First-principles data

When Al4BGaN6 [P3m1, no. 156] is calculated with PBE, the average electron effective mass is 0.34 m0. We ran PBE on Si8TaW3 [I4/mmm, no. 139] (+2% uniaxial strain along [001]) and found that its average volume per atom is 14 Å³/atom. When CGe2OS [Cc, no. 9] (+1.5% biaxial strain in the (001) plane) is calculated with MS2, the computed smallest direct gap is 1.841 eV. We ran rev-vdW-DF2 on AlB3N4 [Pmm2] and found that its lattice constant a is 2.646 Å, its unit-cell edge length b is 6.386 Å, its cell length c is 4.717 Å, its mass density is 2.405 g/cm^3 and its average distance from each atom to its closest neighbor is 1.503 Å. We ran vdW-DF-C09 on SeTe2Zn3 [C222, no. 21] and found that its average volume per atom is 26 Å³/atom. When AlAsO4 [P3221] is calculated with PBEsol (remark: without LO-TO splitting), the highest optical phonon frequency at Γ is 995 cm⁻¹. We ran PET-OMat-S (machine-learned potential) on Bi2Pb3 [P-3m1, no. 164] (remark: doubtful: it relaxed to a cell whose proportions differ from the given one's by over 8%) and found that its C44 is 2.02 GPa. We ran PBEsol on InAlO3 [R3c] and found that its computed smallest direct gap is 2.395 eV. When GaP [R-3m, no. 166] is calculated with GFN1-xTB (tight binding), the polycrystalline shear wave velocity is 3.065 km s⁻¹ and the θD from elastic constants is 353.9 K. Experiment gives GaP (F-43m) a transverse speed of sound of 3.75 km/s. Experiment gives GaP (zincblende, F-43m) a Debye temperature of 460 K (0 K). We ran rev-vdW-DF2 on Cl6NiTi [R3, no. 146] and found that its lattice constant a is 5.980 Å, its cell length c is 17.10 Å, its mass density is 3.004 g/cm^3, its average distance from each atom to its closest neighbor is 2.354 Å, its shortest Ti–neighbor distance in the first coordination shell is 2.351 Å and its maximum distance from Ti to its first-shell neighbors is 2.352 Å. We ran r2SCAN+rVV10 on CrFeLa2O6 [R-3, no. 148] (remark: doubtful: it includes the strain energy of another functional's geometry) and found that its formation energy per atom is -2.8 eV per atom. When Ba2O6TiZr [P4/mmm, no. 123] (at 10 GPa) is calculated with PBE (remark: doubtful), the average electron effective mass is 0.67 m0. When ordered Zr0.5Ti0.5Si [Pmmm, no. 47] (at 12 GPa) is calculated with PBE, the electronic density of states near the Fermi level (within about 0.2 eV) is 0.481 states/eV per atom and the average band velocity magnitude at EF is 5.194 10⁵ m/s. When ordered WS0.75Se1.25 [P3m1, no. 156] (-2% biaxial strain in the (0001) plane) is calculated with LDA, the average electron effective mass is 0.43 m0. We ran rVV10 on PdS4Zr [P2/m, no. 10] (-1.2% biaxial strain in the (100) plane) and found that its lowest zone-centre optic mode frequency (negative when imaginary) is -86.21 cm⁻¹. We ran r2SCAN on AgAl6Cu [P-6m2, no. 187] (at 2.5 GPa) and found that its electronic density of states near the Fermi level (within about 0.2 eV) is 0.399 states/eV per atom. When Ag3Sb [P-6m2, no. 187] (-1% biaxial strain in the (0001) plane) is calculated with LAK (remark: doubtful), the electronic density of states near the Fermi level (within about 0.2 eV) is 0.299 states/eV per atom and the average band velocity magnitude at EF is 10.85 10⁵ m/s. We ran LAK on C6Nb2TaTi3 [P2/m, no. 10] (+4.5% shear strain between [100] and [001]) and found that its computed electronic band gap is 0.0 eV. When Al3LuO6 [R3, no. 146] (+2.25% biaxial strain in the (11-20) plane, other dimensions held) is calculated with PBE (remark: doubtful), the hole conductivity effective mass (directional harmonic mean) is 2.586 m0 and the energy relative to the unstrained structure is 12.09 meV/atom. We ran PBEsol on CdPbSe2 [P3m1, no. 156] (remark: doubtful) and found that its hole conductivity effective mass (directional harmonic mean) is 0.597 m0. We ran PBE on B8N7P [Pm, no. 6] (+0.8% uniaxial strain along [010]) and found that its computed smallest direct gap is 0.631 eV. When Ca2CuGaSe4 [I-42m, no. 121] is calculated with r2SCAN, the average electron effective mass is 0.21 m0. When PbMgSeTe [R3m] is calculated with vdW-DF, the lowest zone-centre optic mode frequency (negative when imaginary) is 52.08 cm⁻¹. When HfSSe [R3m] is calculated with HSE06@PBE, the computed smallest direct gap is 1.877 eV.